DFT results

compound  symmetry  theory  remark  mixing energy relative to RbCd4P2Bi and CsCd4P2Bi in the R-3m structure [meV/atom]
CsRbCd8P4Bi2  C2/m  optPBE-vdW  doubtful: it includes the strain energy of another functional's geometry  1.889